As1 B1 Ca3 O3 in P63/mmc, holes in the valence band by r2SCAN + SOC -> maximum S²σ/τ at 300 K 26 ×10¹⁰ W/(m K² s), maximum S²σ/τ at 600 K 44 ×10¹⁰ W/(m K² s), maximum S²σ/τ at 900 K 54 ×10¹⁰ W/(m K² s)
Al1 Ge1 Te3 in P-31m, holes in the valence band by r2SCAN + SOC (remark: The undoped crystal's own electrons and holes change the coefficient by 10 μV/K or more up to 10¹⁸ per cm³ at 900 K, and the second set's often at heavier doping and lower temperature too. Those values hang on the gap, and on giving electrons and holes the same relaxation time. r2SCAN usually makes a gap too narrow. HSE06 gives these bands a gap of 1.39 eV) -> maximum S²σ/τ at 300 K 19 ×10¹⁰ W/(m K² s), maximum S²σ/τ at 600 K 43 ×10¹⁰ W/(m K² s), maximum S²σ/τ at 900 K 62 ×10¹⁰ W/(m K² s)